{"formula": "trigonal Nb₂S₃Te", "sg": "P3m1, trigonal", "xc": "rev-vdW-DF2", "density [g/cm³]": 5.407, "mean distance to the nearest neighbour [Å]": 2.531, "lattice constant a [Å]": 3.407, "lattice constant c [Å]": 12.52, "mean distance from Nb to its 6 nearest neighbours [Å]": 2.563}
{"formula": "BaCaZrNbO6", "sg": "Cm", "case": "1 + 1 superlattice", "xc": "DFT-r2SCAN", "density [g/cm³]": 5.464, "mean distance to the nearest neighbour [Å]": 2.151, "lattice constant a [Å]": 5.846, "lattice constant b [Å]": 5.783, "lattice constant c [Å]": 8.226, "β of the conventional cell [°]": 90.25}